Computed values

compound, symmetry, case, functional, remark, result
MgSnN2, P-4m2, -, DFT-PBE, -, isotropic shear modulus μ (Hill approximation) 61.45 GPa; Young's modulus E in the Hill approximation 158.2 GPa; elastic stiffness constant C11 247.3 GPa; elastic stiffness constant C12 34.70 GPa; elastic stiffness constant C13 96.37 GPa
Lu3In2N5, C2/m, -, DFT (LDA), doubtful, calculated minimum direct band gap 1.735 eV
Bi2RuFeO6, R3, "+3.6% uniaxial strain along [0001], other dimensions held", DFT-r2SCAN, -, calculated electronic band gap 0.00 eV
WO2Te, P4/mmm, -, PET-OMat-S (machine-learned potential), -, isotropic shear modulus μ (Hill approximation) 55.66 GPa; Young's modulus E in the Hill approximation 139.3 GPa; elastic stiffness constant C11 413.8 GPa; elastic stiffness constant C12 42.04 GPa; elastic stiffness constant C13 19.34 GPa; elastic stiffness constant C33 82.29 GPa
ScBN2, P3m1, -, DFT-PBEsol, -, minimum optical phonon frequency ω_min at the Γ point (imaginary modes negative) 168.5 cm-1; mean high-frequency relative permittivity 7.728
LaOBiS2, -, "sheet, +0.8% biaxial strain in its plane", PET-OMat-S (machine-learned potential), -, energy difference ΔE with respect to the unstrained lattice 1.439 meV atom⁻¹; mean in-plane stress (σ_xx + σ_yy)/2 (negative in compression) 1.732 N/m
GaAl2N3, P3m1, +1% biaxial strain in the (0001) plane, DFT-PBE, -, energy difference ΔE with respect to the unstrained lattice 2.976 meV atom⁻¹; average in-plane stress (tensile positive) 4.393 GPa
L10 NiFe, P4/mmm, at 20 GPa, DFT-PBE, -, change in cell volume -8.383 %
ReSTe, P63mc, in the WSTe lattice, PBE+D3(BJ), -, mean distance to the closest neighbouring atom 2.503 angstrom; mean distance between the rhenium site and the 6 closest atoms 2.570 angstrom
BiTeCl, -, "isolated sheet, uniaxially strained by +1.6% along a shortest lattice vector", DFT-PBEsol, -, minimum optical phonon frequency ω_min at the Γ point (imaginary modes negative) 93.99 cm-1
CsAu4Se3, P4/mmm, -, DFT (LDA), -, ΔH_f -0.09 eV/atom
TiSnS4, P-3m1, -0.8% biaxial strain in the (0001) plane, DFT (LDA), without LO-TO splitting, highest optical phonon frequency at Γ 379 cm-1